Calculated properties

| crystal | case | functional | remark | stable charge state at the a-Hf0.5Zr0.5O2 VBM [e] | stable defect charge for the Fermi level at the bottom of the conduction band of amorphous Hf0.5Zr0.5O2 [e] |
|---|---|---|---|---|---|
| an O vacancy near the interface of amorphous Hf0.5Zr0.5O2 on amorphous SiO2 | 3.1 Å into the amorphous SiO2 from interface 1, at a site bonded to 2 Si | HISS | one site in one model; shallow levels aren't counted | 2 | 0.00 |